Calculated properties

At the SCAN+rVV10 level, C2Mo2Zr (#71) shows a DOS within ~0.2 eV of EF of 0.546 states/eV per atom. At the PET-OMAD-S (machine-learned potential) level, AlBiHRb (#160) shows a bulk elastic modulus of 23 GPa. According to HSE06, GaNaSTe (#46) (at a pressure of 4.5 GPa) has an electron effective mass of 0.29 m₀. According to PBEsol+DMFT, Ag8Nb (#139) has a max. long-lived d moment (PM state) of 1.103 μB, a max. d-shell μ_inst of 2.163 μB and a quasiparticle mass renormalization of 1.489.